1. amorphous InGaZnO4, Zn atom (bonded to 4 O; 2.55 Å from the defect) at an O vacancy holding one H (charge -1; as H on metal; the missing O was bonded to 1 In, 1 Ga and 1 Zn; nearest metals In at 1.6 Å, Ga at 1.7 Å, Zn at 2.5 Å, Zn at 2.7 Å and Ga at 3.7 Å): HSE06 on r2SCAN geometries (remark: such values missed their lab check; a learned potential made the glass; metals trap two of the electrons, and in HSE06 such forms are almost never as stable as charge +1) quadrupole coupling C_Q of ⁶⁷Zn 35.2 MHz
2. a-InGaZnO (In:Ga:Zn = 1:3:6), Zn atom (bonded to 4 O; 3.68 Å from the defect) at interstitial H (charge -1; as H on metal; nearest metals Zn at 1.6 Å, Zn at 1.7 Å, Zn at 2.7 Å, Zn at 3.0 Å and Zn at 3.0 Å): HSE06 on r2SCAN geometries (remark: such values missed their lab check; a learned potential made the glass; usually not the lowest form at this charge) quadrupole coupling C_Q of ⁶⁷Zn 21.6 MHz